Calculated properties

| Formula | Symmetry | System | Theory | Remark | Theoretical lowest direct bandgap [eV] |
|---|---|---|---|---|---|
| Li2TlI3 | P-4m2 | at 4 GPa | hybrid DFT (HSE06) | - | 4.107 |
| Rb2LiAlF6 | Fm-3m | - | GW (G₀W₀@HSE06) | - | 12.26 |
| Cu2InGaSe2Te2 | C2 | - | MS1 | - | 0.151 |
| KAu2PSe4 | I222 | pressurized to 1.5 GPa | DFT-PBEsol | - | 0.169 |
| MgCdTe2 | P-4m2 | biaxial ε_∥ = +1.5%, (001) plane | r2SCAN+D3(BJ) | - | 1.990 |
| MgCd2Sb2 | P-3m1 | on the lattice of MgCd2As2 | TASK | doubtful: the gap is so narrow that the bands may be crossed or inverted | 1.239 |
| Ba2NH | P-3m1 | - | DD-r2SCANH | - | 2.639 |
| LaScF6 | Fm-3m | - | hybrid DFT (HSE06) | - | 9.308 |
| Ga2Al3P4As | Imm2 | pressurized to 4 GPa | RS-DDH | - | 2.209 |
| CaMgSe2 | R-3m | - | DFT (r2SCAN) | - | 3.444 |
| CaGeS2 | Pm | on the lattice of CaGeSe2 | DD-PBE0 | - | 1.399 |
| PbZn4Te2Se3 | Cm | - | rev-vdW-DF2 | - | 1.536 |
| Ag2Ga2S3Te | C2 | biaxial ε_∥ = -1.5%, (001) plane | PBEsol+D3(BJ) | - | 0.825 |
| CdZn2S3 | I-4m2 | +2.25% biaxial strain in the (001) plane, other dimensions held | AM05+U | - | 1.667 |
| Mg2CdZnO4 | Cm | biaxial ε_∥ = -0.5%, (001) plane | hybrid DFT (HSE06) | - | 2.973 |
| HfZrO4 | Cmmm | biaxial ε_∥ = +1%, (100) plane | DFT (r2SCAN) | - | 4.112 |
| Be3Cd2Zn2Te7 | R3m | - | optB86b-vdW | - | 1.208 |
| MgGa2SnO6 | P-3m1 | - | DD-RSH-CAM+SOC | - | 3.477 |
| Be4Se3O | P-43m | ε_[110] = -2%, uniaxial | hybrid DFT (HSE06) | - | 2.476 |
| KNa3S2 | P-4m2 | - | HLE16 | - | 4.174 |
| scheelite-type BaWO4 | - | pressurized to 4.5 GPa | hybrid DFT (HSE06) | - | 6.397 |
| ScInN2 | R-3m | biaxially strained by +2.4% in the (0001) plane, cell otherwise fixed | DFT (LDA) | - | 1.992 |
| LuCoH6 | R-3m | biaxially strained by +2.25% in the (0001) plane, cell otherwise fixed | DD-RSH-CAM | - | 3.664 |
| Na3As-type Li3P | - | pressurized to 9 GPa | HSE06@PBE | - | 2.789 |